Q: What does PBEsol give for rhenium replacing platinum at the 60-degree (1/2)⟨110⟩ dislocation in platinum (space group Fm-3m) (Burgers vector b = 1/2⟨110⟩, ξ = ⟨110⟩, glide on (111), linear defect density of 1 per 8.3 Å)?
A: The distance from Re to its nearest atom (at the core) is 2.67 Å, the Löwdin charge of Re (at the core) is 0.22 e, the distance of its best site from the core's centre is 5.3 Å and the excess Voronoi volume of its best site in the clean core is -1.1 %.

Task: estimate the PBEsol result for rhenium replacing tantalum at the 71-degree mixed (1/2)⟨111⟩ dislocation in tantalum metal (space group Im-3m) (Burgers vector b = 1/2⟨111⟩, ξ = ⟨111⟩, glide on (110), linear defect density of 1 per 8.5 Å).
Answer: distance from Re to its nearest atom (in the bulk) 2.78 Å and Löwdin charge of Re (in the bulk) 0.18 e